Crystal; System; Theory; Remark; log10[uptake rate on W(110) / uptake rate on Si3N4] at 250 °C
bare W(110) versus amorphous Si3N4 with 4.3 NH2 and 4.3 NH per nm²; "initial uptake of MoCl5 after the inhibitor trichloro(propyl)silane (100 Pa; a layer with a one-molecule gap in each cell wherever it stays), precursor at 10 Pa"; transition-state theory on r2SCAN+rVV10 (no better than guessing on published processes); "this method missed its lab check on sticking probabilities; first steps on ideal surfaces, not a film's selectivity; one patch of a glass that a learned potential made; the slab has a lower form; this approach missed its lab check on selectivity; uptake on Si3N4 is rough; uptake on W(110) is rough"; 10.7